Calculations on an H at an O vacancy site in amorphous In Ga oxide with In and Ga in the atomic ratio 3:1 (site-averaged) with HSE06 + transition-state theory with r2SCAN prefactors (remark: a learned potential made the glass; not checked against measurements; in r2SCAN it would probably ionise first at some sites) yield a log10 of the lowest-barrier hop's rate per second (charge +1, H moves among the metals, at 100 °C) of -8.6, a log10 of the lowest-barrier hop's rate per second (charge +1, H moves among the metals, at 250 °C) of -2.4 and a log10 of the lowest-barrier hop's rate per second (charge +1, H moves among the metals, at 400 °C) of 1.1.
With HSE06 + transition-state theory with r2SCAN prefactors, we obtain for an O vacancy occupied by two H in amorphous Ga₂O₃ (site-averaged) (remark: a learned potential made the glass; not checked against measurements) a log10 of the lowest-barrier hop's rate per second (charge 0, from two H on metals to H2, at 100 °C) of -5.3, a log10 of the lowest-barrier hop's rate per second (charge 0, from two H on metals to H2, at 250 °C) of -0.1 and a log10 of the lowest-barrier hop's rate per second (charge 0, from two H on metals to H2, at 400 °C) of 2.9.
Calculations on an O vacancy holding one H in amorphous In-Ga-Zn oxide (In:Ga:Zn = 1:1:2) (mean over sites) with HISS + transition-state theory with r2SCAN prefactors (remark: a learned potential made the glass; not checked against measurements) yield a log10 of the lowest-barrier hop's rate per second (charge +1, H moves among the metals, at 100 °C) of -12.3, a log10 of the lowest-barrier hop's rate per second (charge +1, H moves among the metals, at 250 °C) of -5.0 and a log10 of the lowest-barrier hop's rate per second (charge +1, H moves among the metals, at 400 °C) of -0.9.
With HSE06 (relaxed in HSE06) + transition-state theory with r2SCAN prefactors, we obtain for two H atoms trapped in an O vacancy in low-density amorphous InGaZnO₄ (ρ = 4.75 g/cm³) (site-averaged) (remark: a learned potential made the glass; not checked against measurements; a larger cell would probably lower r2SCAN's barrier at some sites) a log10 of the lowest-barrier hop's rate per second (charge 0, from two H on metals to H2, at 100 °C) of -3.5, a log10 of the lowest-barrier hop's rate per second (charge 0, from two H on metals to H2, at 250 °C) of 1.4 and a log10 of the lowest-barrier hop's rate per second (charge 0, from two H on metals to H2, at 400 °C) of 4.1.
With DD-PBE0 + transition-state theory with r2SCAN prefactors, we obtain for an O vacancy holding one H in amorphous In-Ga-Zn oxide (In:Ga:Zn = 5:1:6) (mean over sites) (remark: a learned potential made the glass; not checked against measurements; in r2SCAN it would probably ionise first at some sites) a log10 of the lowest-barrier hop's rate per second (charge +1, H moves among the metals, at 100 °C) of -5.6, a log10 of the lowest-barrier hop's rate per second (charge +1, H moves among the metals, at 250 °C) of -0.3 and a log10 of the lowest-barrier hop's rate per second (charge +1, H moves among the metals, at 400 °C) of 2.6.
Calculations on H_i defect in amorphous Ga-Zn oxide, cation ratio Ga:Zn = 1:1 (site-averaged) with HSE06 + transition-state theory with r2SCAN prefactors (remark: a learned potential made the glass; not checked against measurements) yield a log10 of the lowest-barrier hop's rate per second (charge +1, the proton moves to another O, at 100 °C) of 3.9, a log10 of the lowest-barrier hop's rate per second (charge +1, the proton moves to another O, at 250 °C) of 6.4 and a log10 of the lowest-barrier hop's rate per second (charge +1, the proton moves to another O, at 400 °C) of 7.9.
With HSE06 + transition-state theory with r2SCAN prefactors, we obtain for an H at an O vacancy site in amorphous In Zn oxide with In and Zn in the atomic ratio 1:2 (site-averaged) (remark: a learned potential made the glass; not checked against measurements; in r2SCAN it would probably ionise first at some sites) a log10 of the lowest-barrier hop's rate per second (charge +1, H moves among the metals, at 100 °C) of -8.5, a log10 of the lowest-barrier hop's rate per second (charge +1, H moves among the metals, at 250 °C) of -2.2 and a log10 of the lowest-barrier hop's rate per second (charge +1, H moves among the metals, at 400 °C) of 1.3.
Calculations on single hydrogen atom at an oxygen vacancy site in amorphous In-Ga-Zn oxide, cation ratio In:Ga:Zn = 2:1:3 (site-averaged) with HISS + transition-state theory with r2SCAN prefactors (remark: a learned potential made the glass; not checked against measurements; in r2SCAN it would probably ionise first at some sites) yield a log10 of the lowest-barrier hop's rate per second (charge +1, H moves among the metals, at 100 °C) of -12.2, a log10 of the lowest-barrier hop's rate per second (charge +1, H moves among the metals, at 250 °C) of -4.9 and a log10 of the lowest-barrier hop's rate per second (charge +1, H moves among the metals, at 400 °C) of -0.9.
With HISS + transition-state theory with r2SCAN prefactors, we obtain for interstitial hydrogen in amorphous indium gallium zinc oxide (In:Ga:Zn = 3:1:1) (site-averaged) (remark: a learned potential made the glass; not checked against measurements; in r2SCAN it would probably ionise first at some sites) a log10 of the lowest-barrier hop's rate per second (charge -1, H moves among the metals, at 100 °C) of 1.9, a log10 of the lowest-barrier hop's rate per second (charge -1, H moves among the metals, at 250 °C) of 4.8 and a log10 of the lowest-barrier hop's rate per second (charge -1, H moves among the metals, at 400 °C) of 6.6.
Calculations on a V_O filled by two H in amorphous In-Ga-Zn-O, In:Ga:Zn = 2:1:2 (site-averaged) with HSE06 + transition-state theory with r2SCAN prefactors (remark: a learned potential made the glass; not checked against measurements) yield a log10 of the lowest-barrier hop's rate per second (charge 0, H moves among the metals, at 100 °C) of 5.4, a log10 of the lowest-barrier hop's rate per second (charge 0, H moves among the metals, at 250 °C) of 7.6 and a log10 of the lowest-barrier hop's rate per second (charge 0, H moves among the metals, at 400 °C) of 8.8.
With DD-PBE0 + transition-state theory with r2SCAN prefactors, we obtain for single hydrogen atom at an oxygen vacancy site in amorphous In-Ga-Zn oxide, cation ratio In:Ga:Zn = 1:3:2 (site-averaged) (remark: a learned potential made the glass; not checked against measurements) a log10 of the lowest-barrier hop's rate per second (charge +1, from H on metal to a hydroxyl, at 100 °C) of -3.3, a log10 of the lowest-barrier hop's rate per second (charge +1, from H on metal to a hydroxyl, at 250 °C) of 1.4 and a log10 of the lowest-barrier hop's rate per second (charge +1, from H on metal to a hydroxyl, at 400 °C) of 4.1.
Calculations on interstitial H in amorphous In-Zn oxide (In:Zn = 2:1) (mean over sites) with DD-PBE0 + transition-state theory with r2SCAN prefactors (remark: a learned potential made the glass; not checked against measurements) yield a log10 of the lowest-barrier hop's rate per second (charge +1, the proton moves to another O, at 100 °C) of 4.5, a log10 of the lowest-barrier hop's rate per second (charge +1, the proton moves to another O, at 250 °C) of 6.9 and a log10 of the lowest-barrier hop's rate per second (charge +1, the proton moves to another O, at 400 °C) of 8.1.
Calculations on a V_O filled by two H in amorphous In-Ga-Zn-O, In:Ga:Zn = 4:2:3 (site-averaged) with HSE06 (relaxed in HSE06) + transition-state theory with r2SCAN prefactors (remark: a learned potential made the glass; not checked against measurements; in r2SCAN it would probably ionise first at some sites; a larger cell would probably lower r2SCAN's barrier at most sites) yield a log10 of the lowest-barrier hop's rate per second (charge 0, from two H on metals to H2, at 100 °C) of -5.4, a log10 of the lowest-barrier hop's rate per second (charge 0, from two H on metals to H2, at 250 °C) of 0.0 and a log10 of the lowest-barrier hop's rate per second (charge 0, from two H on metals to H2, at 400 °C) of 3.0.
Calculations on oxygen vacancy (V_O) in amorphous indium gallium oxide with In:Ga = 1:2 (site-averaged) with HISS + transition-state theory with r2SCAN prefactors (remark: a learned potential made the glass; not checked against measurements) yield a log10 of the lowest-barrier hop's rate per second (charge +2, the vacancy moves, at 100 °C) of 2.4, a log10 of the lowest-barrier hop's rate per second (charge +2, the vacancy moves, at 250 °C) of 5.2 and a log10 of the lowest-barrier hop's rate per second (charge +2, the vacancy moves, at 400 °C) of 7.0.
With HISS + transition-state theory with r2SCAN prefactors, we obtain for molecular H₂ at an interstitial site in a-Ga-Zn-O (Ga:Zn atomic ratio 5:1) (mean of void-adjacent sites) (remark: a learned potential made the glass; not checked against measurements) a log10 of the lowest-barrier hop's rate per second (charge 0, from H2 to one H on metal and a hydroxyl, at 100 °C) of -0.7, a log10 of the lowest-barrier hop's rate per second (charge 0, from H2 to one H on metal and a hydroxyl, at 250 °C) of 2.9 and a log10 of the lowest-barrier hop's rate per second (charge 0, from H2 to one H on metal and a hydroxyl, at 400 °C) of 4.9.
Calculations on interstitial H in amorphous Ga-Zn oxide (Ga:Zn = 2:1) (mean over sites) with DD-PBE0 + transition-state theory with r2SCAN prefactors (remark: a learned potential made the glass; not checked against measurements; in r2SCAN it would probably ionise first at some sites) yield a log10 of the lowest-barrier hop's rate per second (charge -1, H moves among the metals, at 100 °C) of 1.6, a log10 of the lowest-barrier hop's rate per second (charge -1, H moves among the metals, at 250 °C) of 4.9 and a log10 of the lowest-barrier hop's rate per second (charge -1, H moves among the metals, at 400 °C) of 6.7.
Calculations on an O vacancy holding two H in amorphous In-Ga-Zn oxide (In:Ga:Zn = 10:1:1) (mean over sites) with HSE06 (relaxed in HSE06) + transition-state theory with r2SCAN prefactors (remark: a learned potential made the glass; not checked against measurements; in r2SCAN it would probably ionise first at some sites) yield a log10 of the lowest-barrier hop's rate per second (charge 0, H moves among the metals, at 100 °C) of -0.2, a log10 of the lowest-barrier hop's rate per second (charge 0, H moves among the metals, at 250 °C) of 3.5 and a log10 of the lowest-barrier hop's rate per second (charge 0, H moves among the metals, at 400 °C) of 5.6.
Calculations on molecular H₂ trapped interstitially in an amorphous In/Ga/Zn oxide, In:Ga:Zn = 2:3:1 (mean of void-adjacent sites) with HISS + transition-state theory with r2SCAN prefactors (remark: a learned potential made the glass; not checked against measurements) yield a log10 of the lowest-barrier hop's rate per second (charge 0, from H2 to one H on metal and a hydroxyl, at 100 °C) of 3.4, a log10 of the lowest-barrier hop's rate per second (charge 0, from H2 to one H on metal and a hydroxyl, at 250 °C) of 5.8 and a log10 of the lowest-barrier hop's rate per second (charge 0, from H2 to one H on metal and a hydroxyl, at 400 °C) of 7.1.
With HSE06 (relaxed in HSE06) + transition-state theory with r2SCAN prefactors, we obtain for oxygen vacancy (V_O) in amorphous indium gallium zinc oxide with In:Ga:Zn = 1:4:1 (site-averaged) (remark: a learned potential made the glass; not checked against measurements) a log10 of the lowest-barrier hop's rate per second (charge +2, the vacancy moves, at 100 °C) of 3.3, a log10 of the lowest-barrier hop's rate per second (charge +2, the vacancy moves, at 250 °C) of 6.1 and a log10 of the lowest-barrier hop's rate per second (charge +2, the vacancy moves, at 400 °C) of 7.8.
Calculations on oxygen vacancy (V_O) in amorphous indium zinc oxide with In:Zn = 1:3 (site-averaged) with HSE06 (relaxed in HSE06) + transition-state theory with r2SCAN prefactors (remark: a learned potential made the glass; not checked against measurements) yield a log10 of the lowest-barrier hop's rate per second (charge +2, the vacancy moves, at 100 °C) of 5.3, a log10 of the lowest-barrier hop's rate per second (charge +2, the vacancy moves, at 250 °C) of 7.6 and a log10 of the lowest-barrier hop's rate per second (charge +2, the vacancy moves, at 400 °C) of 8.8.
With HSE06 + transition-state theory with r2SCAN prefactors, we obtain for a V_O filled by two H in amorphous In-Ga-Zn-O, In:Ga:Zn = 3:1:2 (site-averaged) (remark: a learned potential made the glass; not checked against measurements; in r2SCAN it would probably ionise first at some sites; a larger cell would probably lower r2SCAN's barrier at some sites) a log10 of the lowest-barrier hop's rate per second (charge 0, from two H on metals to one H on metal and a hydroxyl, at 100 °C) of -1.5, a log10 of the lowest-barrier hop's rate per second (charge 0, from two H on metals to one H on metal and a hydroxyl, at 250 °C) of 2.6 and a log10 of the lowest-barrier hop's rate per second (charge 0, from two H on metals to one H on metal and a hydroxyl, at 400 °C) of 4.9.
With HSE06 (relaxed in HSE06) + transition-state theory with r2SCAN prefactors, we obtain for a V_O filled by two H in amorphous In-Ga-Zn-O, In:Ga:Zn = 2:1:1 (site-averaged) (remark: a learned potential made the glass; not checked against measurements; a larger cell would probably lower r2SCAN's barrier at some sites) a log10 of the lowest-barrier hop's rate per second (charge 0, from two H on metals to H2, at 100 °C) of -4.2, a log10 of the lowest-barrier hop's rate per second (charge 0, from two H on metals to H2, at 250 °C) of 0.9 and a log10 of the lowest-barrier hop's rate per second (charge 0, from two H on metals to H2, at 400 °C) of 3.7.
With HSE06 + transition-state theory with r2SCAN prefactors, we obtain for interstitial H in amorphous In-Zn oxide (In:Zn = 1:5) (mean over sites) (remark: a learned potential made the glass; not checked against measurements) a log10 of the lowest-barrier hop's rate per second (charge +1, the proton moves to another O, at 100 °C) of 5.2, a log10 of the lowest-barrier hop's rate per second (charge +1, the proton moves to another O, at 250 °C) of 7.5 and a log10 of the lowest-barrier hop's rate per second (charge +1, the proton moves to another O, at 400 °C) of 8.8.
Calculations on an interstitial H2 molecule in amorphous In-Ga oxide (In:Ga = 2:1) (mean over sites beside voids) with DD-PBE0 + transition-state theory with r2SCAN prefactors (remark: a learned potential made the glass; not checked against measurements) yield a log10 of the lowest-barrier hop's rate per second (charge 0, from H2 to one H on metal and a hydroxyl, at 100 °C) of 3.7, a log10 of the lowest-barrier hop's rate per second (charge 0, from H2 to one H on metal and a hydroxyl, at 250 °C) of 6.2 and a log10 of the lowest-barrier hop's rate per second (charge 0, from H2 to one H on metal and a hydroxyl, at 400 °C) of 7.5.